Formula, Symmetry, System, Theory, Result
VB2O4, C2/c, "temperature: 300, grain: 20", HSE06, "proportion of heat-carrying phonon scattering due to 4-phonon interactions at 300 K (Peierls-Boltzmann equation, HSE06 hybrid functional) 2.3 %; phonon MFP at 50% of cumulative κL at 300 K from the HSE06 Boltzmann transport equation 77.4 nm"
Ni2(SeO3)ClF, P212121, temperature: 300, HSE06, "proportion of heat-carrying phonon scattering due to 4-phonon interactions at 300 K (Peierls-Boltzmann equation, HSE06 hybrid functional) 17.4 %; phonon MFP at 50% of cumulative κL at 300 K from the HSE06 Boltzmann transport equation 15.2 nm"
SrBaGe, "Pnma, No. 62", temperature: 300, HSE06, "proportion of heat-carrying phonon scattering due to 4-phonon interactions at 300 K (Peierls-Boltzmann equation, HSE06 hybrid functional) 12.7 %; phonon MFP at 50% of cumulative κL at 300 K from the HSE06 Boltzmann transport equation 7.8 nm"
ZnTcO3, R3c, temperature: 300, HSE06, "proportion of heat-carrying phonon scattering due to 4-phonon interactions at 300 K (Peierls-Boltzmann equation, HSE06 hybrid functional) 25.5 %; phonon MFP at 50% of cumulative κL at 300 K from the HSE06 Boltzmann transport equation 19.9 nm"
α-VO5S, -, temperature: 300, HSE06, "proportion of heat-carrying phonon scattering due to 4-phonon interactions at 300 K (Peierls-Boltzmann equation, HSE06 hybrid functional) 15.6 %; phonon MFP at 50% of cumulative κL at 300 K from the HSE06 Boltzmann transport equation 29.2 nm"
NiO, Fm-3m, "temperature: 300, grain: 20", HSE06, "proportion of heat-carrying phonon scattering due to 4-phonon interactions at 300 K (Peierls-Boltzmann equation, HSE06 hybrid functional) 10.1 %; phonon MFP at 50% of cumulative κL at 300 K from the HSE06 Boltzmann transport equation 165.4 nm"
NiPtS2Br2, P-3m1, temperature: 300, HSE06+D3, "proportion of heat-carrying phonon scattering due to 4-phonon interactions at 300 K (Peierls-Boltzmann equation, HSE06 hybrid functional) 7.6 %; phonon MFP at 50% of cumulative κL at 300 K from the HSE06 Boltzmann transport equation 113.9 nm"
W3Y2O12, "C2/c, No. 15", temperature: 300, HSE06, "proportion of heat-carrying phonon scattering due to 4-phonon interactions at 300 K (Peierls-Boltzmann equation, HSE06 hybrid functional) 6.4 %; phonon MFP at 50% of cumulative κL at 300 K from the HSE06 Boltzmann transport equation 15.3 nm"
V4SrO9, "P4/n, No. 85", temperature: 300, HSE06, "proportion of heat-carrying phonon scattering due to 4-phonon interactions at 300 K (Peierls-Boltzmann equation, HSE06 hybrid functional) 6.5 %; phonon MFP at 50% of cumulative κL at 300 K from the HSE06 Boltzmann transport equation 48.0 nm"
BaGeAs2, "I-42d, No. 122", temperature: 300, HSE06+D3, "proportion of heat-carrying phonon scattering due to 4-phonon interactions at 300 K (Peierls-Boltzmann equation, HSE06 hybrid functional) 13.6 %; phonon MFP at 50% of cumulative κL at 300 K from the HSE06 Boltzmann transport equation 6.5 nm"
CuMgVO5H, "P212121, No. 19", temperature: 300, HSE06, "proportion of heat-carrying phonon scattering due to 4-phonon interactions at 300 K (Peierls-Boltzmann equation, HSE06 hybrid functional) 11.4 %; phonon MFP at 50% of cumulative κL at 300 K from the HSE06 Boltzmann transport equation 14.2 nm"
MnMgSe2, "P-4m2, No. 115", temperature: 300, HSE06, "proportion of heat-carrying phonon scattering due to 4-phonon interactions at 300 K (Peierls-Boltzmann equation, HSE06 hybrid functional) 17.7 %; phonon MFP at 50% of cumulative κL at 300 K from the HSE06 Boltzmann transport equation 172.5 nm"
CaSrB12O8N8, "C2, No. 5", temperature: 300, HSE06, "proportion of heat-carrying phonon scattering due to 4-phonon interactions at 300 K (Peierls-Boltzmann equation, HSE06 hybrid functional) 15.1 %; phonon MFP at 50% of cumulative κL at 300 K from the HSE06 Boltzmann transport equation 10.5 nm"
PtFeKO4, "P2/m, No. 10", temperature: 300, HSE06, "proportion of heat-carrying phonon scattering due to 4-phonon interactions at 300 K (Peierls-Boltzmann equation, HSE06 hybrid functional) 12.4 %; phonon MFP at 50% of cumulative κL at 300 K from the HSE06 Boltzmann transport equation 33.0 nm"
Tl2MgNiAl10F36, P-1, temperature: 300, HSE06, "proportion of heat-carrying phonon scattering due to 4-phonon interactions at 300 K (Peierls-Boltzmann equation, HSE06 hybrid functional) 10.5 %; phonon MFP at 50% of cumulative κL at 300 K from the HSE06 Boltzmann transport equation 2.4 nm"
NiO2H, "Pnma, No. 62", temperature: 300, HSE06, "proportion of heat-carrying phonon scattering due to 4-phonon interactions at 300 K (Peierls-Boltzmann equation, HSE06 hybrid functional) 7.2 %; phonon MFP at 50% of cumulative κL at 300 K from the HSE06 Boltzmann transport equation 47.0 nm; HSE06 isotope effect P = κ_pure/κ_nat − 1 on the lattice thermal conductivity at 300 K 4.3 %"
SnGeSi4, "R-3m, No. 166", temperature: 300, HSE06, "proportion of heat-carrying phonon scattering due to 4-phonon interactions at 300 K (Peierls-Boltzmann equation, HSE06 hybrid functional) 9.2 %; phonon MFP at 50% of cumulative κL at 300 K from the HSE06 Boltzmann transport equation 127.6 nm"
T′-CuLa2O4, "I4/mmm, No. 139", temperature: 300, HSE06, "proportion of heat-carrying phonon scattering due to 4-phonon interactions at 300 K (Peierls-Boltzmann equation, HSE06 hybrid functional) 6.1 %; phonon MFP at 50% of cumulative κL at 300 K from the HSE06 Boltzmann transport equation 15.7 nm"
CoCrB2O6, "R-3, No. 148", temperature: 300, HSE06, "proportion of heat-carrying phonon scattering due to 4-phonon interactions at 300 K (Peierls-Boltzmann equation, HSE06 hybrid functional) 2.0 %; phonon MFP at 50% of cumulative κL at 300 K from the HSE06 Boltzmann transport equation 89.1 nm"
VMgO2, "P4/mmm, No. 123", temperature: 300, HSE06, "proportion of heat-carrying phonon scattering due to 4-phonon interactions at 300 K (Peierls-Boltzmann equation, HSE06 hybrid functional) 10.0 %; phonon MFP at 50% of cumulative κL at 300 K from the HSE06 Boltzmann transport equation 38.3 nm"
VKO2, "C2/m, No. 12", temperature: 300, HSE06, "proportion of heat-carrying phonon scattering due to 4-phonon interactions at 300 K (Peierls-Boltzmann equation, HSE06 hybrid functional) 4.7 %; phonon MFP at 50% of cumulative κL at 300 K from the HSE06 Boltzmann transport equation 11.5 nm"